Calculated properties

1. Ga5Sb4P (I-4), temperature: 900, bands: hse06, carriers: holes, doping: 19: phonons at Γ and the response to a field (r2SCAN) static relative permittivity supplied to AMSET 15.7, effective polar-mode energy Epo 32 meV
2. BiZnSb (P4_12_12), temperature: 600, bands: hse06, carriers: electrons, doping: 19: phonons at Γ and the response to a field (r2SCAN) static relative permittivity supplied to AMSET 17.2, effective polar-mode energy Epo 14 meV